First-principles data

According to r2SCAN, Ga<sub>i</sub> in zirconium disilicide (ZrSi<sub>2</sub>) (Cmcm, orthorhombic) (remark: not checked against measurements; it pushes an atom of Si off its site) has a heat of solution of Ga from bulk gallium of 2.85 eV.
According to r2SCAN+rVV10, SiH<sub>2</sub>I<sub>2</sub> on the fully Si–H terminated Si(110) surface (associative (non-dissociative) adsorption at 0.80 nm⁻²) (remark: not checked against measurements) has an E<sub>slab</sub>+ads − E<sub>slab</sub> − E<sub>ads</sub>,free of -0.36 eV.